Calculated properties

DFT-PBEsol run on cubic NiGe (nickel monogermanide) in P2₁3, +1% [111] uniaxial strain finished: strain-induced change in total energy = 0.510 meV per atom, σ (uniaxial, tension positive) = 1.257 GPa
PET-OMat-S (machine-learned potential) run on orthorhombic HgZn₄S₃Se₂ in Imm2, -2.4% isotropic strain within the (100) plane finished: strain-induced change in total energy = 9.341 meV per atom, mean in-plane stress σ∥ (positive = tensile) = -2.762 GPa
DFT-PBEsol run on Hf3Zr3PtSb2 in P-62m, +2% biaxial strain in the (0001) plane (remark: doubtful) finished: strain-induced change in total energy = 12.26 meV per atom
DFT (r2SCAN) run on tetragonal Y₃ZrRh₄ in P4/mmm, -2% isotropic strain within the (001) plane (remark: doubtful) finished: strain-induced change in total energy = 11.53 meV per atom
CHGNet 0.3.0 (machine-learned potential) run on trigonal SrPbH₂O₂ClBr in P3m1, +0.8% [11-20] uniaxial strain finished: strain-induced change in total energy = 0.093 meV per atom, σ (uniaxial, tension positive) = 0.186 GPa
CHGNet 0.3.0 (machine-learned potential) run on trigonal Pt₂Al₃ in P-3m1, +0.75% shear, axes [0001] and [1-100] finished: strain-induced change in total energy = 0.060 meV per atom, shearing stress = 0.177 GPa
DFT-PBEsol run on tetragonal ZnHg₄Se₂Te₃ in I-4m2, -0.5% isotropic strain within the (001) plane finished: strain-induced change in total energy = 0.227 meV per atom, mean in-plane stress σ∥ (positive = tensile) = -0.221 GPa
MACE-MPA-0 (machine-learned potential) run on BaSrLaTaO6 in Cm, +3% uniaxial strain along [001], other dimensions held finished: strain-induced change in total energy = 9.105 meV per atom, σ (uniaxial, tension positive) = 5.846 GPa